Simulation summary

* AsHO3 (P2_1/c, no. 14): r2SCAN+rVV10 mean Bader charge (H) 0.65 e, mean Bader charge (As) 2.84 e, mean Bader charge (O) -1.16 e
* Ge5Se6 (C2/m, no. 12): DFT-r2SCAN mean Bader charge (Ge) 0.76 e, mean Bader charge (Se) -0.63 e
* BaO3Se (P2_1/c, no. 14): DFT-r2SCAN mean Bader charge (Ba) 1.66 e, mean Bader charge (Se) 1.99 e, mean Bader charge (O) -1.22 e
* LaOSb (I4/mmm, no. 139): DFT-r2SCAN mean Bader charge (La) 1.98 e, mean Bader charge (Sb) -0.60 e, mean Bader charge (O) -1.38 e
* C10H7ClN4 (P-1, no. 2): r2SCAN+rVV10 mean Bader charge (C) 0.27 e, mean Bader charge (H) 0.10 e, mean Bader charge (N) -0.78 e, mean Bader charge (Cl) -0.30 e
* AuMn2S4 (Fd-3m, no. 227): DFT-r2SCAN mean Bader charge (Mn) 1.34 e, mean Bader charge (Au) 0.28 e, mean Bader charge (S) -0.74 e
* CdCoF6Fe (P4_2nm, no. 102): r2SCAN+U mean Bader charge (Cd) 1.52 e, mean Bader charge (Co) 1.56 e, mean Bader charge (Fe) 1.61 e, mean Bader charge (F) -0.78 e
* Y9Al3O2 (P-3m1): DFT-r2SCAN mean Bader charge (Y) 1.17 e, mean Bader charge (Al) -2.26 e, mean Bader charge (O) -1.61 e
* Al2CuNi3Ti2 (P3m1, no. 156): DFT-r2SCAN mean Bader charge (Ti) 1.46 e, mean Bader charge (Ni) -1.73 e, mean Bader charge (Cu) -1.22 e, mean Bader charge (Al) 1.74 e
* Cu3O16P4Ti (Pm, no. 6): DFT-r2SCAN mean Bader charge (Cu) 1.39 e, mean Bader charge (Ti) 2.40 e, mean Bader charge (P) 3.88 e, mean Bader charge (O) -1.38 e
* Co9Si4B2 (I-42m): DFT-r2SCAN mean Bader charge (Co) -0.16 e, mean Bader charge (Si) 0.51 e, mean Bader charge (B) -0.29 e
* Ge2LaNi2Sc (P-3m1, no. 164): DFT-r2SCAN mean Bader charge (La) 1.53 e, mean Bader charge (Sc) 1.55 e, mean Bader charge (Ni) -0.63 e, mean Bader charge (Ge) -0.91 e